the Boltzmann equation for a metal (on r2SCAN's electron-phonon coupling, with PBEsol's spin-orbit correction) run on Zr₅Sn₂C₃ (R3̄m, no. 166) finished: r2SCAN electron mean free path at 300 K, including any spin-orbit correction = 10.9 nm, ρ_ph(300 K) from r2SCAN with any SOC correction = 17.49 micro-ohm cm, electrical resistivity of a square nanowire 8 nm wide at 300 K (r2SCAN, with any SOC correction) = 26.5 micro-ohm cm, r2SCAN Drude scattering time τ of electrons at 300 K, including any SOC correction = 14.6 fs, electrical resistivity anisotropy ratio (max/min) = 3.31, phonon-limited resistivity along the most conductive direction at 300 K = 13.42 micro-ohm cm
r2SCAN+U run on Ca6YMn(BO3)6 (P-1) finished: mean atomic volume = 11.5 Å³/atom
r2SCAN+rVV10 run on Cs₂HgAsBr₆(111) surface (Fm3̄m, no. 225) finished: ionization potential (IP) = 5.90 eV
r2SCAN, from the Fermi surface run on rhombohedral silver antimony ditelluride finished: mean plasma frequency = 2.39 eV
r2SCAN with the gap of HSE06, with independent particles run on wurtzite-derived Zn₃MoN₄ finished: extinction coefficient k of the film at 193 nm = 1.76, refractive index n of the film at 193 nm = 2.66
r2SCAN+rVV10 run on 3R beta-cuprous thiocyanate finished: maximum M_2 (longitudinal acoustic mode) = 31.20 10⁻¹⁵ s³/kg, largest Brillouin scattering figure of merit n⁷p²/ρv = 1600.1 10⁻⁹ m² s/kg, mean refractive index change per unit pressure = 19.33 10⁻³ per GPa, max. stress optical coefficient (SOC) = 75.4 per TPa
r²SCAN run on Cu₃Ga₃SnSe₈ (P4̄, no. 81) finished: crystallographic density D_x = 5.44 g/cc, formation energy ΔE_cp relative to the most competing phases = 3 meV atom⁻¹, cohesive energy E_c = 3.45 eV/atom
HSE06 run on TiGeO₄ (Cmmm, no. 65) finished: calculated E_g (direct) = 2.90 eV, calculated band gap in the presence of spin-orbit coupling = 2.90 eV
r²SCAN run on Y₃ScO₆ (Ia3̄, no. 206) finished: mean atomic volume = 14.2 Å³/atom
r2SCAN+rVV10 run on In₂As₂Te₅ (P3̄m1, no. 164) finished: mean atomic volume = 29.0 Å³/atom
r²SCAN run on ZrTi2Ni (Cmcm) finished: magnetic moment per atom = 0.00 μ_B/atom
evGW0 from r2SCAN run on Sr2ZnMoO6 (I4/m) finished: evGW0 direct band gap = 4.43 eV
r²SCAN run on Bi₃ScS₆(201̄) surface (P2₁/m, no. 11) finished: surface energy γ = 0.24 J/m^2
r2SCAN+U run on MgAlCrO₄ spinel (Imma, no. 74) (remark: without scattering by spins) finished: lattice thermal conductivity along the a axis at 600 K from the Boltzmann transport equation with r2SCAN+U = 16.27 W/m-K, lattice thermal conductivity along the b axis at 600 K (BTE, r2SCAN+U) = 18.14 W/m-K, κ_ph ∥ c (600 K, BTE, r2SCAN with Hubbard U) = 17.95 W/m-K, r2SCAN+U Boltzmann-transport lattice thermal conductivity κ_l along the highest-κ direction at 600 K = 18.14 W/m-K, average lattice thermal conductivity of the isotopically pure crystal at 600 K (BTE, r2SCAN+U) = 17.57 W/m-K
r2SCAN+rVV10 run on B1 thorium monoantimonide(100) surface finished: surface energy γ = 0.83 J/m^2
AMSET without the carriers' screening of phonons (r2SCAN's bands fitted to HSE06's, with spin-orbit coupling) run on Mg₂CdZn₂Te₅ (C2, no. 5), temperature: 900, bands: hse06, carriers: holes, doping: 19 finished: AMSET thermopower at 900 K for 10¹⁹ cm⁻³ hole doping = 446 uV/K, AMSET power factor S²σ at optimal hole doping at 900 K = 11.9 μW/(cm K²), p-type PF_max (AMSET, best axis, 900 K) = 12.4 μW/(cm K²), p-type power factor anisotropy at 900 K (AMSET, best-axis peak over worst-axis value at the same doping) = 1.1, ZT_max (p-type, T = 900 K, κ_ph assumed) = 0.73
ensemble Monte Carlo (on r2SCAN's valleys corrected by HSE06, with an input set by hand) run on Ag₂BeSiSe₄ (I4̄, no. 82), bands: hse06, direction: fastest, kelvin: 300, field: 100, length: 50, mass: 0.27, screening: 0.045 (remark: with an input chosen by hand) finished: average electron velocity over the first 50 nm at 100 kV/cm = 1.60 10⁷ cm/s, MC-simulated electron mobility μ_n along the applied field = 310 cm² V⁻¹ s⁻¹
r2SCAN with the gap of HSE06, with independent particles run on Mg2SiO4 (Cmc21) finished: extinction coefficient k of the film at 193 nm = 0.00, refractive index n of the film at 193 nm = 1.89
PBEsol run on Zr₄N₅ (I4/m, no. 87) finished: phonon-limited resistivity along the most conductive direction at 300 K = 47.27 micro-ohm cm, electrical resistivity anisotropy ratio (max/min) = 1.35, resistivity due to phonon scattering at 77 K, calculated with Ziman's formula = 6.44 micro-ohm cm, relative temperature coefficient of the electron-phonon resistivity, d(ln ρ)/dT, at 300 K = 0.425 % per K, τ_Drude(300 K) = 6.8 fs, plasma frequency (PBEsol) = 3.55 eV
r2SCAN+D4 with the gap of HSE06, with independent particles run on arsenic (As) (P6₃/mmc, no. 194) finished: extinction coefficient k of the film at 193 nm = 2.27, refractive index n of the film at 193 nm = 2.09
HSE06 run on barium zinc oxysulfide (BaZnOS) (Cmcm, no. 63) finished: calculated E_g (direct) = 3.69 eV
r²SCAN run on LaCdTl (P6₃/mmc, no. 194) finished: crystallographic density D_x = 8.91 g/cc, formation energy ΔE_cp relative to the most competing phases = 57 meV atom⁻¹, cohesive energy E_c = 2.83 eV/atom, N(E_F) = 0.49 per eV per atom
r²SCAN run on MnFeAl(0001) surface (P6₃/mmc, no. 194) (remark: perhaps lowered by a distortion) finished: surface energy γ = 1.91 J/m^2
DD-RSH-CAM with spin-orbit coupling run on TiSnO4 (I41md) finished: calculated band gap = 4.55 eV